| formula | case | method | remark | result |
|---|---|---|---|---|
| AlN (10-10) face with all top aluminum sites singly occupied by NH2 and all top nitrogen sites singly occupied by hydrogen | Cl atom (bonded to Ti; one of 4 alike) of intact adsorbed TiCl4, surface concentration Γ = 1.08 nm⁻² | PBEsol ΔSCF on r2SCAN+rVV10 geometries | its lab check passed, but had no case like this | BE(Cl 2p3/2) relative to E_vac of the surface prior to adsorption (single-line experimental calibration) 202.38 eV |
| O-covered Ir(111) (0.25 ML, fcc sites, 2×2) | Cl atom (bonded to Sn, and to Ir of the surface; one of 2 alike) of intact adsorbed SnCl4, surface concentration Γ = 0.98 nm⁻² | PBEsol ΔSCF on r2SCAN+rVV10 geometries | its lab check passed, but had no case like this; at best metastable, as a reacted form is lower | BE(Cl 2p3/2) relative to the Fermi edge with single-line experimental calibration 197.78 eV |
| bare Rh(111) | Cl atom (bonded to 3 Rh of the surface; one of 2 alike) of the adsorbed product of the step TiCl3* → TiCl2* + Cl* (earlier: TiCl4 dissociates at its bond to Cl), coverage 1.01 per nm² | r2SCAN ΔSCF on r2SCAN+rVV10 geometries | its lab check passed, but had no case like this; the product may have lower forms | BE(Cl 2p3/2) relative to the Fermi edge with single-line experimental calibration 198.57 eV |
| uncovered (111) face of In2O3 in its bixbyite form | Cl atom (in BCl2; bonded to B; one of 2 alike) of reacted BCl3 (split into BCl2 (on O) and Cl (on In)), surface concentration Γ = 0.56 nm⁻² | r2SCAN ΔSCF on r2SCAN+rVV10 geometries | its lab check passed, but had no case like this; other products may be lower | BE(Cl 2p3/2) relative to E_vac of the surface prior to adsorption (single-line experimental calibration) 204.95 eV |
| β-Si3N4(10-10) (4.5 NH2/nm², 4.5 NH/nm²) | Cl atom (bonded to Zr; one of 2 alike) of intact adsorbed ZrCl4, surface concentration Γ = 0.76 nm⁻² | PBEsol ΔSCF on r2SCAN+rVV10 geometries | its lab check passed, but had no case like this | BE(Cl 2p3/2) relative to E_vac of the surface prior to adsorption (single-line experimental calibration) 202.29 eV |
| bare Ge(100), with buckled dimers (p(2×2)) | Cl atom (bonded to Ge of the surface) of the adsorbed product of the step AlCl3 → AlCl2* + Cl*, coverage 0.78 per nm² | PBEsol ΔSCF on r2SCAN+rVV10 geometries | its lab check passed, but had no case like this; the product may have lower forms | BE(Cl 2p3/2) relative to E_vac of the surface prior to adsorption (single-line experimental calibration) 203.01 eV |
| clean TiN(100) | Cl atom (bonded to Ti of the surface) of the adsorbed product of the step SiCl3* → SiCl2* + Cl* (earlier: Si2Cl6 dissociates at its bond to SiCl3; SiCl3 = trichlorosilyl), surface concentration Γ = 0.86 nm⁻² | RPBE ΔSCF on r2SCAN+rVV10 geometries | its lab check passed, but had no case like this; the program warned about the relaxation's electronic state; the product may have lower forms | BE(Cl 2p3/2) relative to the Fermi edge with single-line experimental calibration 197.88 eV |
| ZnO(0001) (wurtzite, hydroxylated, 5.6 bridging OH/nm²) | Cl atom (bonded to Al) of intact adsorbed AlCl3, surface concentration Γ = 0.92 nm⁻² | r2SCAN ΔSCF on r2SCAN+rVV10 geometries | its lab check passed, but had no case like this; the slab has an unscreened polarization field; partly dissociated, with a bond stretched by over 18%; the slab's own field lowers the top's lines by roughly 0.2 eV against the substrate's; at best metastable, as a reacted form is lower; a bond of the surface opens | BE(Cl 2p3/2) relative to E_vac of the surface prior to adsorption (single-line experimental calibration) 201.77 eV |
| GaAs (110) face with all top gallium sites singly occupied by OH and all top arsenic sites singly occupied by hydrogen | Cl atom (in Cl5Si2; bonded to Si; one of 5 alike) of the adsorbed product of the step O-H* + Si2Cl6 → O-Si(SiCl3)Cl2* + HCl (SiCl3 = trichlorosilyl), surface concentration Γ = 0.74 nm⁻² | PBEsol ΔSCF on r2SCAN+rVV10 geometries | its lab check passed, but had no case like this; the surface is metastable, as it has a lower form; the product may have lower forms | BE(Cl 2p3/2) relative to E_vac of the surface prior to adsorption (single-line experimental calibration) 205.21 eV |
| NH2- and H-passivated Si(100)-2×1 (one of each per dimer, NH2 lining one side of the row and H the other) | Cl atom (bonded to Si; Cl-Si 2.11 Å; one of 3 alike) of intact adsorbed SiCl4, surface concentration Γ = 0.85 nm⁻² | r2SCAN ΔSCF on r2SCAN+rVV10 geometries | its lab check passed, but had no case like this | BE(Cl 2p3/2) relative to E_vac of the surface prior to adsorption (single-line experimental calibration) 203.64 eV |
| hydroxylated monoclinic ZrO2(-111), with 4.5 bridging OH per nm² | Cl atom (in Cl4Ta; bonded to Ta, and to Zr of the surface; accepting an H bond from O; Cl-Ta 2.63 Å, Cl-surface Zr 2.75 Å) of the adsorbed product of the step O-H* + TaCl5 → O-TaCl4* + HCl, coverage 0.75 per nm² | PBEsol ΔSCF on r2SCAN+rVV10 geometries | its lab check passed, but had no case like this; the product may have lower forms | BE(Cl 2p3/2) relative to E_vac of the surface prior to adsorption (single-line experimental calibration) 203.14 eV |
| pristine C54 TiSi2(001) | Cl atom (bonded to Ti of the surface; Cl-surface Ti 2.31 Å; one of 2 alike) of reacted GeCl4 (split into Ge (on Si) and 4 × Cl (on Ti)), surface concentration Γ = 0.64 nm⁻² | RPBE ΔSCF on r2SCAN+rVV10 geometries | its lab check passed, but had no case like this; the thin slab distorts; the surface is metastable, as it has a lower form; other products may be lower | BE(Cl 2p3/2) relative to the Fermi edge with single-line experimental calibration 198.30 eV |
| (100) surface of Si0.5Ge0.5 with each dimer capped by OH at silicon and H at germanium, the groups alternating sides along the row | Cl atom (in Cl5Si2; bonded to Si; one of 5 alike) of the adsorbed product of the step O-H* + Si2Cl6 → O-Si(SiCl3)Cl2* + HCl (SiCl3 = trichlorosilyl), surface concentration Γ = 0.82 nm⁻² | r2SCAN ΔSCF on r2SCAN+rVV10 geometries | its lab check passed, but had no case like this; one random arrangement of the alloy; the product may have lower forms | BE(Cl 2p3/2) relative to E_vac of the surface prior to adsorption (single-line experimental calibration) 204.88 eV |
| clean m-HfO2(-111) | Cl atom (bonded to 2 Hf of the surface) of reacted SiMeCl3 (split into CH3Cl2Si (on Hf and O) and Cl (on Hf)), surface concentration Γ = 0.76 nm⁻² | r2SCAN ΔSCF on r2SCAN+rVV10 geometries | its lab check passed, but had no case like this; other products may be lower | BE(Cl 2p3/2) relative to E_vac of the surface prior to adsorption (single-line experimental calibration) 203.58 eV |
| bare Co(0001) | Cl atom (in Cl3Si; bonded to Si) of the adsorbed product of the step SiCl4 → SiCl3* + Cl*, coverage 1.19 per nm² | RPBE ΔSCF on r2SCAN+rVV10 geometries | its lab check passed, but had no case like this; the product may have lower forms | BE(Cl 2p3/2) relative to the Fermi edge with single-line experimental calibration 198.91 eV |
| W(110), with half a layer of O in threefold hollows (2×1) | Cl atom (bonded to 3 W of the surface) of the adsorbed product of the step HfCl4 → HfCl3* + Cl*, coverage 0.88 per nm² | PBEsol ΔSCF on r2SCAN+rVV10 geometries | its lab check passed, but had no case like this; the product may have lower forms | BE(Cl 2p3/2) relative to the Fermi edge with single-line experimental calibration 199.28 eV |